compound  space group  system  method  remark  result
Ba3Ga2Al3  P6_3/mmc  r2SCAN-relaxed structure  LAK  -  ρλ along the a axis at constant λ 32.4 ×10⁻¹⁶ Ω m²; ρ₀λ product along c (constant mean free path approximation) 29.4 ×10⁻¹⁶ Ω m²; ρλ product (constant mean free path, from the direction-averaged conductivity) 31.3 ×10⁻¹⁶ Ω m²
Mg2Ni3Si Laves phase  -  r2SCAN-relaxed structure  hybrid DFT (HSE06)  -  ρλ along the a axis at constant λ 29.0 ×10⁻¹⁶ Ω m²; ρ₀λ product along c (constant mean free path approximation) 8.79 ×10⁻¹⁶ Ω m²; ρλ product (constant mean free path, from the direction-averaged conductivity) 16.4 ×10⁻¹⁶ Ω m²
SrNi2Ge  P63/mmc  -  DFT (r2SCAN)  not checked against measurements  ρλ along the a axis at constant λ 7.45 ×10⁻¹⁶ Ω m²; ρ₀λ product along c (constant mean free path approximation) 94.0 ×10⁻¹⁶ Ω m²; direction-averaged ρ₀λ product (constant mean free path approximation) 10.8 ×10⁻¹⁶ Ω m²
CaIrIn4  Pmma  crystal structure from r²SCAN, cell edges b, c, a in order of increasing length  LAK  -  ρλ along the a axis at constant λ 39.2 ×10⁻¹⁶ Ω m²; product of bulk resistivity and electron mean free path for current along b, with constant mean free path 20.9 ×10⁻¹⁶ Ω m²; ρ₀λ product along c (constant mean free path approximation) 37.4 ×10⁻¹⁶ Ω m²; ρλ product (constant mean free path, from the direction-averaged conductivity) 30.0 ×10⁻¹⁶ Ω m²
Bi2Te3-type In2Te3  R-3m  r2SCAN structure  r2SCAN + spin-orbit coupling  without dispersion, so weakly bound layers or chains may lie too far apart  ρλ along the a axis at constant λ 83.4 ×10⁻¹⁶ Ω m²; ρ₀λ product along c (constant mean free path approximation) 35.2 ×10⁻¹⁶ Ω m²; ρλ product (constant mean free path, from the direction-averaged conductivity) 57.3 ×10⁻¹⁶ Ω m²
Heusler Cu2HfAl  Fm-3m  r2SCAN-relaxed structure  DFT (r2SCAN)  -  resistivity–mean free path product, constant-λ approximation 11.8 ×10⁻¹⁶ Ω m²
Nb3Be2  P4/mbm  -  DFT (r2SCAN)  not checked against measurements  ρλ along the a axis at constant λ 10.7 ×10⁻¹⁶ Ω m²; ρ₀λ product along c (constant mean free path approximation) 7.52 ×10⁻¹⁶ Ω m²; direction-averaged ρ₀λ product (constant mean free path approximation) 9.39 ×10⁻¹⁶ Ω m²
A15 V3As  Pm-3n  r2SCAN structure  hybrid DFT (HSE06)  this method found a gap on its coarse mesh, which may be false  resistivity–mean free path product, constant-λ approximation 36.4 ×10⁻¹⁶ Ω m²
Sc2Os5B4  Pbam  r²SCAN meta-GGA geometry, axes labelled b, a, c from longest to shortest  LAK  -  ρλ along the a axis at constant λ 127 ×10⁻¹⁶ Ω m²; product of bulk resistivity and electron mean free path for current along b, with constant mean free path 47.2 ×10⁻¹⁶ Ω m²; ρ₀λ product along c (constant mean free path approximation) 64.6 ×10⁻¹⁶ Ω m²; ρλ product (constant mean free path, from the direction-averaged conductivity) 67.3 ×10⁻¹⁶ Ω m²
antifluorite Rh2As  -  r2SCAN-relaxed structure  DFT (PBEsol)  -  resistivity–mean free path product, constant-λ approximation 10.3 ×10⁻¹⁶ Ω m²
Sr2N  R-3m  r2SCAN-relaxed structure  r2SCAN + spin-orbit coupling  without dispersion, so weakly bound layers or chains may lie too far apart  ρλ along the a axis at constant λ 26.1 ×10⁻¹⁶ Ω m²; ρ₀λ product along c (constant mean free path approximation) 281 ×10⁻¹⁶ Ω m²; ρλ product (constant mean free path, from the direction-averaged conductivity) 37.4 ×10⁻¹⁶ Ω m²
Ir2ZnB2  I4/mmm  r2SCAN-relaxed structure  hybrid DFT (HSE06)  -  ρλ along the a axis at constant λ 31.5 ×10⁻¹⁶ Ω m²; ρ₀λ product along c (constant mean free path approximation) 228 ×10⁻¹⁶ Ω m²; ρλ product (constant mean free path, from the direction-averaged conductivity) 44.2 ×10⁻¹⁶ Ω m²
Mo2NiB2  Immm  relaxed using the r2SCAN functional, a the shortest axis and c the longest  DFT (r2SCAN)  -  ρλ along the a axis at constant λ 18.0 ×10⁻¹⁶ Ω m²; product of bulk resistivity and electron mean free path for current along b, with constant mean free path 15.6 ×10⁻¹⁶ Ω m²; ρ₀λ product along c (constant mean free path approximation) 17.8 ×10⁻¹⁶ Ω m²; ρλ product (constant mean free path, from the direction-averaged conductivity) 17.0 ×10⁻¹⁶ Ω m²
hcp Pb  P6_3/mmc  r2SCAN-relaxed structure  hybrid DFT (HSE06)  -  ρλ along the a axis at constant λ 8.96 ×10⁻¹⁶ Ω m²; ρ₀λ product along c (constant mean free path approximation) 7.85 ×10⁻¹⁶ Ω m²; ρλ product (constant mean free path, from the direction-averaged conductivity) 8.55 ×10⁻¹⁶ Ω m²
La3Cu4P4O2  I4/mmm  r2SCAN-relaxed structure  r2SCAN + spin-orbit coupling  -  ρλ along the a axis at constant λ 24.3 ×10⁻¹⁶ Ω m²; ρ₀λ product along c (constant mean free path approximation) 138 ×10⁻¹⁶ Ω m²; ρλ product (constant mean free path, from the direction-averaged conductivity) 33.5 ×10⁻¹⁶ Ω m²
Zr3Cu4Si4  Immm  r2SCAN structure, axes a < b < c  LAK  -  ρλ along the a axis at constant λ 23.2 ×10⁻¹⁶ Ω m²; product of bulk resistivity and electron mean free path for current along b, with constant mean free path 14.1 ×10⁻¹⁶ Ω m²; ρ₀λ product along c (constant mean free path approximation) 20.2 ×10⁻¹⁶ Ω m²; ρλ product (constant mean free path, from the direction-averaged conductivity) 18.4 ×10⁻¹⁶ Ω m²
A15 Nb3Rh  -  r2SCAN-relaxed structure  DFT (PBEsol)  -  resistivity–mean free path product, constant-λ approximation 13.8 ×10⁻¹⁶ Ω m²
TlMo3Te3  P6_3/m  r2SCAN-relaxed structure  r2SCAN + spin-orbit coupling  without dispersion, so weakly bound layers or chains may lie too far apart; its Fermi surface is small, so slight doping could change this greatly  ρλ along the a axis at constant λ 4240 ×10⁻¹⁶ Ω m²; ρ₀λ product along c (constant mean free path approximation) 58.9 ×10⁻¹⁶ Ω m²; ρλ product (constant mean free path, from the direction-averaged conductivity) 172 ×10⁻¹⁶ Ω m²
Mg3In  P6_3/mmc  r2SCAN-relaxed structure  hybrid DFT (HSE06)  -  ρλ along the a axis at constant λ 10.8 ×10⁻¹⁶ Ω m²; ρ₀λ product along c (constant mean free path approximation) 9.77 ×10⁻¹⁶ Ω m²; ρλ product (constant mean free path, from the direction-averaged conductivity) 10.4 ×10⁻¹⁶ Ω m²
Cu2Al3  P-3m1  -  TASK  not checked against measurements  ρλ along the a axis at constant λ 13.7 ×10⁻¹⁶ Ω m²; ρ₀λ product along c (constant mean free path approximation) 15.9 ×10⁻¹⁶ Ω m²; direction-averaged ρ₀λ product (constant mean free path approximation) 14.4 ×10⁻¹⁶ Ω m²
RhSn2  Cmce  crystal structure from r²SCAN, cell edges b, c, a in order of increasing length  LAK  -  ρλ along the a axis at constant λ 83.0 ×10⁻¹⁶ Ω m²; product of bulk resistivity and electron mean free path for current along b, with constant mean free path 16.6 ×10⁻¹⁶ Ω m²; ρ₀λ product along c (constant mean free path approximation) 16.6 ×10⁻¹⁶ Ω m²; ρλ product (constant mean free path, from the direction-averaged conductivity) 22.7 ×10⁻¹⁶ Ω m²
Ca3Ga5  Cmcm  r2SCAN structure, axes a < b < c  LAK  -  ρλ along the a axis at constant λ 18.1 ×10⁻¹⁶ Ω m²; product of bulk resistivity and electron mean free path for current along b, with constant mean free path 68.7 ×10⁻¹⁶ Ω m²; ρ₀λ product along c (constant mean free path approximation) 43.2 ×10⁻¹⁶ Ω m²; ρλ product (constant mean free path, from the direction-averaged conductivity) 32.3 ×10⁻¹⁶ Ω m²
ZrCuSiAs  P4/nmm  r2SCAN structure  hybrid DFT (HSE06)  -  ρλ along the a axis at constant λ 25.3 ×10⁻¹⁶ Ω m²; ρ₀λ product along c (constant mean free path approximation) 73.7 ×10⁻¹⁶ Ω m²; ρλ product (constant mean free path, from the direction-averaged conductivity) 32.4 ×10⁻¹⁶ Ω m²
CoSn-type RhPb  -  r2SCAN-relaxed structure  DFT (r2SCAN)  -  ρλ along the a axis at constant λ 49.5 ×10⁻¹⁶ Ω m²; ρ₀λ product along c (constant mean free path approximation) 6.57 ×10⁻¹⁶ Ω m²; ρλ product (constant mean free path, from the direction-averaged conductivity) 15.6 ×10⁻¹⁶ Ω m²
CaPtGe2  Immm  relaxed using the r2SCAN functional, a the shortest axis and c the longest  hybrid DFT (HSE06)  -  ρλ along the a axis at constant λ 14.9 ×10⁻¹⁶ Ω m²; product of bulk resistivity and electron mean free path for current along b, with constant mean free path 45.7 ×10⁻¹⁶ Ω m²; ρ₀λ product along c (constant mean free path approximation) 25.5 ×10⁻¹⁶ Ω m²; ρλ product (constant mean free path, from the direction-averaged conductivity) 23.4 ×10⁻¹⁶ Ω m²
YRu2Si2  I4/mmm  -  RPBE  not checked against measurements  ρλ along the a axis at constant λ 16.4 ×10⁻¹⁶ Ω m²; ρ₀λ product along c (constant mean free path approximation) 9.91 ×10⁻¹⁶ Ω m²; direction-averaged ρ₀λ product (constant mean free path approximation) 13.5 ×10⁻¹⁶ Ω m²
Sc3GaC  Pm-3m  r2SCAN-relaxed structure  LAK  its Fermi surface is small, so slight doping could change this greatly  resistivity–mean free path product, constant-λ approximation 196 ×10⁻¹⁶ Ω m²
BaAl2  Fd-3m  r2SCAN-relaxed structure  r2SCAN + spin-orbit coupling  -  resistivity–mean free path product, constant-λ approximation 15.0 ×10⁻¹⁶ Ω m²
LiPt7  Fm-3m  r2SCAN-relaxed structure  r2SCAN + spin-orbit coupling  -  resistivity–mean free path product, constant-λ approximation 6.28 ×10⁻¹⁶ Ω m²
Ru2Al3  I4/mmm  -  hybrid DFT (HSE06)  not checked against measurements  ρλ along the a axis at constant λ 14.0 ×10⁻¹⁶ Ω m²; ρ₀λ product along c (constant mean free path approximation) 31.8 ×10⁻¹⁶ Ω m²; direction-averaged ρ₀λ product (constant mean free path approximation) 17.2 ×10⁻¹⁶ Ω m²
Lu3Pt4  R-3  r2SCAN structure  hybrid DFT (HSE06)  -  ρλ along the a axis at constant λ 25.0 ×10⁻¹⁶ Ω m²; ρ₀λ product along c (constant mean free path approximation) 23.2 ×10⁻¹⁶ Ω m²; ρλ product (constant mean free path, from the direction-averaged conductivity) 24.4 ×10⁻¹⁶ Ω m²
Pt7Cu  Fm-3m  -  RPBE  not checked against measurements  resistivity–mean free path product, constant-λ approximation 5.11 ×10⁻¹⁶ Ω m²